First-principles data

LAK on r2SCAN geometries run on rhombohedral InGaZnO4 (R3m) with La substituting for 11.1% of the Zn (1.4×10²¹ dopants per cm³), Ga and Zn ordered into separate layers, periodic impurities in the neutral charge state, lattice vectors from r2SCAN before doping, SOC off (remark: not checked against measurements) finished: Fermi-surface band velocity as a fraction of the undoped band's, corrected for folding by the dopant superlattice = 0.99, fraction of spectral weight remaining in the unfolded band at the Fermi surface (FS) = 94 %, proportion of the band's wavefunction weight on La sites at E = E_F = 1.2 %, projected weight of the undoped band on the atom to be replaced, at the Fermi surface = 0.9 %
DFT (r2SCAN) run on F-43m InAs host with antimony incorporated at 3.12% of the arsenic lattice positions (5.6×10²⁰ cm⁻³), without spin-orbit coupling, r2SCAN+rVV10 cell size and shape kept as before doping, periodically spaced neutral dopants (remark: not checked against measurements) finished: conduction-band velocity normalised to the undoped value, after correction for supercell folding, at the energy to which one electron per dopant would fill the band = 1, fraction of spectral weight remaining in the unfolded conduction band at the one-electron-per-dopant filling level = 96 %, Sb character of the CB (at E_F for 1 e⁻ per dopant) = 1.3 %, percentage contribution of the replaced atom to the undoped conduction band, at the level it would fill to if each dopant gave one electron = 1.1 %